DFT results

B2 AgSc (110) (Pm-3m), t_film = 7.2 Å; WC (remark: doubtful: it includes the strain energy of another functional's geometry); surface energy 1.42 J/m²
intermetallic Mn2Fe2Co (010) (Cm), t_film = 4.8 Å; MEAM (force field); surface energy 1.92 J/m²
WMo2Si6 (tungsten molybdenum silicide) (C222), (001) face, t_film = 13.2 Å; PBE (remark: doubtful: it includes the strain energy of another functional's geometry); surface energy 1.94 J/m²
intermetallic TiCoCuAl (110) (P4mm), t_film = 9.9 Å; PW91 (remark: doubtful: it includes the strain energy of another functional's geometry); surface energy 1.58 J/m²
O2-LiCoO2 (11-20), t_film = 4.2 Å; PBE+U (remark: doubtful: it includes the strain energy of another functional's geometry); surface energy 2.58 J/m²
In4NP2As (11-20) (R3m), t_film = 10.2 Å; PET-OMat-S+D3(BJ) (machine-learned potential); surface energy 0.60 J/m²
Sn2Sb2Se5 (Cm), (010) surface, 8.9 Å film; PET-MAD-S 1.6 (machine-learned potential); surface energy 0.25 J/m²
vacancy-ordered double perovskite Rb2WCl6 (111), t_film = 22.7 Å; PET-OMAD-S (machine-learned potential); surface energy 0.08 J/m²
intermetallic Li2PdGa (110) (F-43m), t_film = 6.4 Å; LDA (remark: doubtful: it includes the strain energy of another functional's geometry); surface energy 1.11 J/m²
InN (indium nitride) (F-43m), (110) face, t_film = 5.4 Å; PET-OMat-S (machine-learned potential); surface energy 1.33 J/m²
Ga2AlSb3 (gallium aluminum antimonide) (Imm2), (100) face, t_film = 6.5 Å; PET-OMAD-S (machine-learned potential); surface energy 0.55 J/m²
CoNiGeSi (P21), (100) surface, 9.2 Å film; PBE; surface energy 1.13 J/m²
Au (110) (Fm-3m), t_film = 8.7 Å; PBEsol+D3(BJ) (remark: doubtful: it includes the strain energy of another functional's geometry); surface energy 2.00 J/m² [measured: Au (Fm-3m): mean surface energy = 1.4 J/m² (solid-vapor)]
Te2As2S (010) (C2/m), t_film = 5.8 Å; PBE; surface energy 0.19 J/m²
CdSiN2 (11-20) (R3m), t_film = 7.9 Å; MACE-MPA-0+D3(BJ) (machine-learned potential); surface energy 0.80 J/m²
B20 MnSi (P213), (001) surface, 6.7 Å film; SevenNet-0 (machine-learned potential); surface energy 1.84 J/m²
MnP-type NiSi (Pnma), (001) surface, 11.2 Å film; PBE; surface energy 1.82 J/m²
NiSi2 (Fm-3m), (111) surface, 15.6 Å film; r²SCAN (remark: doubtful: it includes the strain energy of another functional's geometry); surface energy 1.11 J/m²
NiAs-type CrTe (10-10), t_film = 7.0 Å; LDA (remark: doubtful: it includes the strain energy of another functional's geometry); surface energy 0.75 J/m²
intermetallic CoPd (10-10) (P-3m1), t_film = 9.1 Å; PBE+rVV10L (remark: doubtful: it includes the strain energy of another functional's geometry); surface energy 1.90 J/m²
TiNiCu (I4mm), (110) surface, 10.8 Å film; SevenNet-l3i5 (machine-learned potential); surface energy 1.44 J/m²
rock-salt VC (001) (Fm-3m), t_film = 6.2 Å; PBEsol; surface energy 1.52 J/m² [measured: VC (Fm-3m): mean surface energy = 1.35 J/m²]
MoC (molybdenum carbide) (F-43m), (110) face, t_film = 14.8 Å; PBE (remark: doubtful: it includes the strain energy of another functional's geometry); surface energy 1.74 J/m²
intermetallic Au3AgIn (11-20) (P3m1), t_film = 6.9 Å; PET-OMat-S (machine-learned potential); surface energy 0.63 J/m²